When a neutral vacancy on the nitrogen sublattice (site 2 of 3) in Ba1 N4 W1 Zr1 (P21/m, No. 11) (calculated in a cell of 28 atoms) is calculated with PBEsol (remark: doubtful: the moment doesn't fit the electron count, so bands are partly filled on this k-mesh), the net magnetic moment of the simulation cell (spin only) is 0.809 Bohr magnetons and the highest spin moment of any atom is 0.076 Bohr magnetons.
When Cd substituting for Mn in Cs2MnF5 (P4/mmm) (1 in 4) is calculated with PBEsol+SOC (remark: not the ground state), the net magnetic moment of the simulation cell (spin only) is 11 Bohr magnetons, the highest spin moment of any atom is 3.457 Bohr magnetons and the largest single-atom μ_orb (magnitude) is 0.029 Bohr magnetons.
When rubidium at the cesium position (18-fold site) in Cs6 Fe2 O5 (Cm, No. 8) (site fraction 1/12) is calculated with TASK, the net magnetic moment of the simulation cell (spin only) is 0.000 Bohr magnetons and the highest spin moment of any atom is 3.589 Bohr magnetons.
When chlorine at the oxygen position in Ge2 Mn1 O1 S6 Sr2 (P-421m, No. 113) (site fraction 1/4) is calculated with rMS-RPBEl (remark: not the ground state), the net magnetic moment of the simulation cell (spin only) is 19 Bohr magnetons and the highest spin moment of any atom is 4.299 Bohr magnetons.